Within DFT (PBEsol), Y3In3ZrTe8 in R-3m is found to have a second-order elastic constant C44 of 28.71 GPa, a Hill-averaged Poisson ratio of 0.189, a speed of sound (longitudinal, polycrystalline) of 3.132 km s⁻¹, a transverse acoustic velocity vT in polycrystalline form of 1.939 km s⁻¹ and an elastic-constant Debye temperature TD of 199.1 K.
Within MACE-MPA-0 (machine-learned potential), MgNbCo4Ga2 in P4/mmm is found to have a second-order elastic constant C44 of 104.7 GPa, a Hill-averaged Poisson ratio of 0.289, a speed of sound (longitudinal, polycrystalline) of 5.571 km s⁻¹, a transverse acoustic velocity vT in polycrystalline form of 3.033 km s⁻¹ and an elastic-constant Debye temperature TD of 429.4 K.
Within MACE-MPA-0 (machine-learned potential), VWMn4 in P-3m1 (lattice fixed to that of NbWMn4) is found to have a second-order elastic constant C44 of 71.68 GPa, a Hill-averaged Poisson ratio of 0.300, a speed of sound (longitudinal, polycrystalline) of 5.098 km s⁻¹, a transverse acoustic velocity vT in polycrystalline form of 2.726 km s⁻¹ and an elastic-constant Debye temperature TD of 387.2 K.
Within PET-OMat-S (machine-learned potential), CaIn2Se4 in P-42m is found to have a second-order elastic constant C44 of 1.72 GPa and a Hill-averaged Poisson ratio of 0.400.
SrPd2O6 in P-31m was studied in PET-OMat-S (machine-learned potential), where its second-order elastic constant C44 equals 35.18 GPa, its Hill-averaged Poisson ratio equals 0.334, its speed of sound (longitudinal, polycrystalline) equals 5.045 km s⁻¹, its transverse acoustic velocity vT in polycrystalline form equals 2.519 km s⁻¹ and its elastic-constant Debye temperature TD equals 346.7 K.
HfTa4C4P in I4/mmm was studied in MACE-MPA-0 (machine-learned potential), where its second-order elastic constant C44 equals 128.9 GPa, its Hill-averaged Poisson ratio equals 0.255, its speed of sound (longitudinal, polycrystalline) equals 6.325 km s⁻¹, its transverse acoustic velocity vT in polycrystalline form equals 3.626 km s⁻¹ and its elastic-constant Debye temperature TD equals 521.4 K.
Within DFT (PBEsol), CdHg2ZnTe4 in I-4 is found to have a second-order elastic constant C44 of 22.72 GPa, a Hill-averaged Poisson ratio of 0.336, a speed of sound (longitudinal, polycrystalline) of 3.069 km s⁻¹, a transverse acoustic velocity vT in polycrystalline form of 1.526 km s⁻¹ and an elastic-constant Debye temperature TD of 159.4 K.
Within SevenNet-0 (machine-learned potential), Ti2Co3Ge in P63/mmc is found to have a second-order elastic constant C44 of 40.96 GPa, a Hill-averaged Poisson ratio of 0.364, a speed of sound (longitudinal, polycrystalline) of 6.038 km s⁻¹, a transverse acoustic velocity vT in polycrystalline form of 2.792 km s⁻¹ and an elastic-constant Debye temperature TD of 399.4 K.
Within MEAM (force field), Cr3Mn4 in I4/mmm is found to have a second-order elastic constant C44 of 86.33 GPa, a Hill-averaged Poisson ratio of 0.313, a speed of sound (longitudinal, polycrystalline) of 5.728 km s⁻¹, a transverse acoustic velocity vT in polycrystalline form of 2.988 km s⁻¹ and an elastic-constant Debye temperature TD of 431.8 K.
Within SevenNet-l3i5 (machine-learned potential), CrRu2Ni9 in P4/mmm is found to have a second-order elastic constant C44 of 113.9 GPa, a Hill-averaged Poisson ratio of 0.343, a speed of sound (longitudinal, polycrystalline) of 5.973 km s⁻¹, a transverse acoustic velocity vT in polycrystalline form of 2.919 km s⁻¹ and an elastic-constant Debye temperature TD of 435.4 K.
TmInTe2 in R-3m was studied in MACE-MPA-0 (machine-learned potential), where its second-order elastic constant C44 equals 20.21 GPa, its Hill-averaged Poisson ratio equals 0.214, its speed of sound (longitudinal, polycrystalline) equals 2.810 km s⁻¹, its transverse acoustic velocity vT in polycrystalline form equals 1.695 km s⁻¹ and its elastic-constant Debye temperature TD equals 172.3 K.
Within MACE-MPA-0 (machine-learned potential), KRuF2Cl2 in P4/mmm is found to have a second-order elastic constant C44 of 10.26 GPa, a Hill-averaged Poisson ratio of 0.302, a speed of sound (longitudinal, polycrystalline) of 4.985 km s⁻¹, a transverse acoustic velocity vT in polycrystalline form of 2.654 km s⁻¹ and an elastic-constant Debye temperature TD of 316.3 K.
Cr3NbTi2N6 in P3m1 was studied in PET-OMat-S (machine-learned potential), where its second-order elastic constant C44 equals 151.3 GPa, its Hill-averaged Poisson ratio equals 0.267, its speed of sound (longitudinal, polycrystalline) equals 8.007 km s⁻¹, its transverse acoustic velocity vT in polycrystalline form equals 4.518 km s⁻¹ and its elastic-constant Debye temperature TD equals 708.5 K.
CsScZnF6 in P312 was studied in PET-MAD-S 1.6+D3(BJ) (machine-learned potential), where its second-order elastic constant C44 equals 13.85 GPa, its Hill-averaged Poisson ratio equals 0.341, its speed of sound (longitudinal, polycrystalline) equals 3.873 km s⁻¹, its transverse acoustic velocity vT in polycrystalline form equals 1.901 km s⁻¹ and its elastic-constant Debye temperature TD equals 241.0 K.
Within DFT (PBEsol), Cd5BeS5Te in P3m1 is found to have a second-order elastic constant C44 of 12.52 GPa and a Hill-averaged Poisson ratio of 0.427.
RuPt6Ni in P4/mmm was studied in SevenNet-0 (machine-learned potential), where its second-order elastic constant C44 equals 101.4 GPa, its Hill-averaged Poisson ratio equals 0.389, its speed of sound (longitudinal, polycrystalline) equals 4.131 km s⁻¹, its transverse acoustic velocity vT in polycrystalline form equals 1.760 km s⁻¹ and its elastic-constant Debye temperature TD equals 240.6 K.
Within PET-MAD-S 1.6 (machine-learned potential), IrGa4Al in I4/mcm is found to have a second-order elastic constant C44 of 35.01 GPa, a Hill-averaged Poisson ratio of 0.266, a speed of sound (longitudinal, polycrystalline) of 4.600 km s⁻¹, a transverse acoustic velocity vT in polycrystalline form of 2.597 km s⁻¹ and an elastic-constant Debye temperature TD of 337.6 K.
Ag2InGaS4 in P-3m1 was studied in SevenNet-0 (machine-learned potential), where its second-order elastic constant C44 equals 2.40 GPa and its Hill-averaged Poisson ratio equals 0.403.
Within SevenNet-l3i5+D3(BJ) (machine-learned potential), TiSHBr in R3m is found to have a second-order elastic constant C44 of 10.78 GPa and a Hill-averaged Poisson ratio of 0.282.
Au7Al in I4/mmm was studied in PET-OMAD-S (machine-learned potential), where its second-order elastic constant C44 equals 28.08 GPa, its Hill-averaged Poisson ratio equals 0.434, its speed of sound (longitudinal, polycrystalline) equals 3.249 km s⁻¹, its transverse acoustic velocity vT in polycrystalline form equals 1.110 km s⁻¹ and its elastic-constant Debye temperature TD equals 147.1 K.
Within PET-OMat-S (machine-learned potential), TiSe in P-6m2 (on the lattice of ZrSe) is found to have a second-order elastic constant C44 of 55.35 GPa, a Hill-averaged Poisson ratio of 0.150, a speed of sound (longitudinal, polycrystalline) of 4.827 km s⁻¹, a transverse acoustic velocity vT in polycrystalline form of 3.098 km s⁻¹ and an elastic-constant Debye temperature TD of 371.9 K.
Hf3ZrS7Se in P3m1 was studied in PET-OMat-S+D3(BJ) (machine-learned potential), where its second-order elastic constant C44 equals 14.33 GPa and its Hill-averaged Poisson ratio equals 0.220.
Within MACE-MPA-0 (machine-learned potential), Ti2Pd4Ni2B in I4/mmm (remark: doubtful: the cell is unstable against strain in DFT) is found to have a second-order elastic constant C44 of 23.66 GPa, a Hill-averaged Poisson ratio of 0.394, a speed of sound (longitudinal, polycrystalline) of 4.872 km s⁻¹, a transverse acoustic velocity vT in polycrystalline form of 2.036 km s⁻¹ and an elastic-constant Debye temperature TD of 287.6 K.
Mg3Zn4Se7 in R3m was studied in PET-MAD-S 1.6 (machine-learned potential), where its second-order elastic constant C44 equals 18.58 GPa, its Hill-averaged Poisson ratio equals 0.312, its speed of sound (longitudinal, polycrystalline) equals 4.413 km s⁻¹, its transverse acoustic velocity vT in polycrystalline form equals 2.309 km s⁻¹ and its elastic-constant Debye temperature TD equals 265.8 K.
Cr2TiW2N5 in P3m1 (P3m1 order with 5% unlike pairs) was studied in PET-OMat-S (machine-learned potential), where its second-order elastic constant C44 equals 47.07 GPa, its highest Γ-point phonon frequency of the simulation cell equals 640.5 cm-1, its energy measured from that of the P3m1 ordering with an unlike-pair fraction of 10% equals -14.93 meV per atom, its Hill-averaged Poisson ratio equals 0.288, its speed of sound (longitudinal, polycrystalline) equals 6.081 km s⁻¹ and its transverse acoustic velocity vT in polycrystalline form equals 3.317 km s⁻¹.
SrLi2InGe in I4mm was studied in PET-OMAD-S (machine-learned potential), where its second-order elastic constant C44 equals 22.61 GPa, its Hill-averaged Poisson ratio equals 0.273, its speed of sound (longitudinal, polycrystalline) equals 3.433 km s⁻¹, its transverse acoustic velocity vT in polycrystalline form equals 1.919 km s⁻¹ and its elastic-constant Debye temperature TD equals 221.9 K.
Within PET-OMat-S (machine-learned potential), InAl5PSb5 in P3m1 is found to have a second-order elastic constant C44 of 23.41 GPa, a Hill-averaged Poisson ratio of 0.273, an empirically estimated Vickers hardness of 3.964 GPa, a speed of sound (longitudinal, polycrystalline) of 4.486 km s⁻¹, a transverse acoustic velocity vT in polycrystalline form of 2.508 km s⁻¹ and an elastic-constant Debye temperature TD of 269.0 K.
ZrPo in P63/mmc was studied in DFT (PBEsol), where its second-order elastic constant C44 equals 69.96 GPa, its Hill-averaged Poisson ratio equals 0.251, its speed of sound (longitudinal, polycrystalline) equals 3.981 km s⁻¹, its transverse acoustic velocity vT in polycrystalline form equals 2.295 km s⁻¹ and its elastic-constant Debye temperature TD equals 258.0 K.
Within PET-OMat-S (machine-learned potential), TiRhCoGe in R3m is found to have a second-order elastic constant C44 of 62.97 GPa, a highest Γ-point phonon frequency of the simulation cell of 267.0 cm-1, a Hill-averaged Poisson ratio of 0.334, a speed of sound (longitudinal, polycrystalline) of 5.688 km s⁻¹, a transverse acoustic velocity vT in polycrystalline form of 2.839 km s⁻¹ and an elastic-constant Debye temperature TD of 396.3 K.
Pd12CoSn3 in P4/mmm was studied in MACE-MPA-0 (machine-learned potential), where its second-order elastic constant C44 equals 72.45 GPa, its Hill-averaged Poisson ratio equals 0.333, its speed of sound (longitudinal, polycrystalline) equals 4.517 km s⁻¹, its transverse acoustic velocity vT in polycrystalline form equals 2.261 km s⁻¹ and its elastic-constant Debye temperature TD equals 298.8 K.
Cd2Zn5S7 in R3m was studied in PET-OMat-S (machine-learned potential), where its second-order elastic constant C44 equals 23.90 GPa, its Hill-averaged Poisson ratio equals 0.309, its speed of sound (longitudinal, polycrystalline) equals 4.834 km s⁻¹, its transverse acoustic velocity vT in polycrystalline form equals 2.543 km s⁻¹ and its elastic-constant Debye temperature TD equals 303.0 K.
BaRhIrSi2 in I-4m2 was studied in PET-OMat-S (machine-learned potential), where its second-order elastic constant C44 equals 45.07 GPa, its Hill-averaged Poisson ratio equals 0.217, its speed of sound (longitudinal, polycrystalline) equals 4.129 km s⁻¹, its transverse acoustic velocity vT in polycrystalline form equals 2.483 km s⁻¹ and its elastic-constant Debye temperature TD equals 296.5 K.